Calculated properties

compound & case & theory & remark & (+2/+1) charge transition level above the VBM of amorphous InGaZnO$_4$ [eV] \\
\hline
N on O's site near the interface of amorphous SiO2 on amorphous InGaZnO4 (model 2) & 1.5 Å into the amorphous InGaZnO4 from interface 1 & r2SCAN & one site in one model; a metastable level in HSE06; the glass itself may hold the carrier; the same calculation in HSE06 missed its lab check & 0.16 \\